Calculated properties

* Co3Ga2Ge (cobalt gallium germanide) (space group #65): r2SCAN net spin moment 0.3 Bohr magnetons per atom
* CsFeO2 (cesium iron oxide) (space group #62): HSE06 average volume per atom 19 Å³ per atom
* Ni2CoMoO6 (nickel cobalt molybdenum oxide) (space group #146): r2SCAN+U net spin moment 0.3 Bohr magnetons per atom
* Li2Co2(SO4)3 (space group #60): r2SCAN+U enthalpy of formation -1.7 eV/atom
* IrWO5 (iridium tungsten oxide) (space group #47): r2SCAN+rVV10 ρ_calc 8.92 g/cm^3, signed distance to the hull of all other phases (positive above) 288 meV atom⁻¹, cohesive energy of the solid 5.79 eV/atom, DOS(EF) 0.33 per eV per atom
* La3FeAl2O9 (lanthanum iron aluminum oxide) (space group #165): r2SCAN+U net spin moment 0.0 Bohr magnetons per atom
* CrVOI2 (space group #131): r2SCAN (remark: not an altermagnet, but too close in energy to one to be ranked) degree of spin polarisation of a current flowing in the best direction 0.00 %, max. AM spin splitting 0.00 eV, average altermagnetic spin splitting 0.000 eV
* Fe3GaO4F4 (space group #26): r2SCAN+U bulk modulus 112 GPa
* Sr3Zr2O7 (strontium zirconium oxide) (space group #139): r2SCAN, harmonic lowest Γ-point optical phonon frequency (r2SCAN, negative if imaginary) -32 cm⁻¹, r2SCAN maximum zone-center phonon frequency without the nonanalytic correction 724 cm⁻¹, r2SCAN frequency of the softest cell-doubling mode (imaginary shown as negative) -146 cm⁻¹, largest-magnitude imaginary frequency in the r2SCAN phonon spectrum (shown as negative, 0 if none) -146 cm⁻¹, upper limit of the r2SCAN phonon spectrum 845 cm⁻¹
* Li3ScNi2 intermetallic (space group #6): r2SCAN enthalpy of formation -0.1 eV/atom
* CuTiS2 (copper titanium sulfide) (space group #10): r2SCAN+rVV10 (remark: the magnetic order is undecided) largest local moment 0.20 μ_B, magnetisation μ0M 0.02 T, absolute spin polarisation at the Fermi level 12 %, energy gain of the FM state over the most stable alternative spin configuration -0.2 meV per magnetic atom
* Sr2MgMn2As2O2 (space group #139): r2SCAN net spin moment 0.0 Bohr magnetons per atom